First-principles data

tetragonal LiCdPS4 [No. 82] / GGA-PBEsol (remark: without LO-TO splitting) / top zone-centre optical mode 544 1/cm